* strontium lead tin oxide SrPbSn2O6 in I-42m, no. 121, -0.5% strain applied along the [110] axis: DFT (PBE) mean electron mass 0.44 m_e
* Sc5In2GaN8 in Cm, +0.75% uniaxial strain along [100]: LAK mean electron mass 0.48 m_e
* Y2InAl2N5 in R3m: DFT (PBEsol) mean electron mass 0.37 m_e
* Cd2SSe in Pm, no. 6, -0.5% strain applied along the [100] axis: DFT (PBEsol) mean electron mass 0.08 m_e
* hafnium titanium oxide HfTi3O8 in Cm, no. 8, ε_biax = +2% in the (100) plane, all other strains zero: GFN1-xTB (tight binding) mean electron mass 3.02 m_e
* smithsonite (ZnCO3) in R-3c, no. 167, (10-10) plane strained biaxially by +3%: DFT (PBEsol) mean electron mass 0.67 m_e
* TiSi2O6 in C2: LDA+U (remark: doubtful) mean electron mass 3.86 m_e
* ScCu2InO4 in P-3m1: PBE+U+D3(BJ)-ATM mean electron mass 0.43 m_e
* magnesium cadmium sulfide MgCdS2 in R-3m, no. 166, (0001) plane strained biaxially by -1.5%: TASK mean electron mass 0.35 m_e
* B-Ta2O5, (001) plane strained biaxially by -1.2%: DFT (r2SCAN) mean electron mass 1.63 m_e
* Nowotny–Juza LiZnP, +1.5% strain applied along the [110] axis: DFT (PBEsol) mean electron mass 0.32 m_e
* HfZr3O8 in Amm2: DFT (PBE) mean electron mass 0.81 m_e
* yttrium tantalum oxide YTaO4 in P-4m2, no. 115, pressurized to 4.5 GPa: DFT (PBE) (remark: doubtful) mean electron mass 0.67 m_e
* SiGe5N8 in Pm, no. 6, (001) plane strained biaxially by +2.4%: DFT (PBEsol) mean electron mass 0.26 m_e
* w-BN in P63mc, no. 186, (11-20) plane strained biaxially by +1.6%: GFN1-xTB (tight binding) mean electron mass 1.27 m_e
* stannite CuZn2GaS4, +2% strain applied along the [001] axis: DFT (r2SCAN) mean electron mass 0.19 m_e
* magnesium zinc oxide MgZn5O6 in P3m1, no. 156: DFT (PBE) mean electron mass 0.18 m_e
* NaBS2 in P21/c, no. 14, ε_biax = +2.25% in the (001) plane, all other strains zero: DFT (PBEsol) (remark: doubtful) mean electron mass 1.02 m_e
* sodium lithium iron fluoride Na2LiFeF6 in P-3m1, no. 164: DFT (r2SCAN) (remark: doubtful) mean electron mass 8.75 m_e
* mercury scandium sulfide HgSc2S4 in P-42m, no. 111: DFT (PBE) mean electron mass 0.28 m_e
* NaYSeTe in R3m, no. 160: DFT (PBEsol) mean electron mass 0.45 m_e
* NaLiTa2O6 in R32: DFT (PBE) (remark: doubtful) mean electron mass 0.57 m_e
* hafnium titanium tin oxide HfTi2SnO8 in Imm2, no. 44: MS2 mean electron mass 0.79 m_e
* SrZrO3 in Cm, on the lattice of CaZrO3: DFT (PBE) mean electron mass 1.22 m_e
* Al4PAs3 in Pmm2, no. 25, (001) plane strained biaxially by +3%: PBEsol+D3(BJ) mean electron mass 0.34 m_e
* ScAlO3 in I4/mcm: DFT (PBE) mean electron mass 1.26 m_e
* 4H-SiC in P63mc, +2.4% uniaxial strain along [1-100]: DFT (r2SCAN) (remark: doubtful: the result may have an error that comes from the set-up or the analysis) mean electron mass 0.34 m_e; vs experiment: unstrained SiC (4H, P63mc): electron mass 0.36 m_e (conductivity)
* cesium bromide CsBr in Fm-3m, no. 225, at the lattice parameters of CsCl: DFT (r2SCAN) mean electron mass 0.36 m_e
* lead zirconium titanium oxide Pb2ZrTiO6 in Pmm2, no. 25, (001) plane strained biaxially by -0.5%: DFT (PBEsol) (remark: doubtful) mean electron mass 1.03 m_e
* orthorhombic MgGeN2 in Pna21, no. 33, (001) plane strained biaxially by -0.75%: PBEsol+D3 mean electron mass 0.24 m_e
* Mg4ZrGeO8 in C2/m, no. 12: DFT (PBEsol) mean electron mass 0.39 m_e
* Al3P2As in P3m1, no. 156: DFT (r2SCAN) mean electron mass 0.33 m_e